Computed values

Zn at the Σ9 (114)[1-10] symmetric tilt grain boundary in bcc W, one solute atom per 0.85 nm² / r²SCAN (remark: not checked against measurements) / E(solute at its most stable site on either fracture surface) − E(solute on a substitutional site in bulk W): -2.57 eV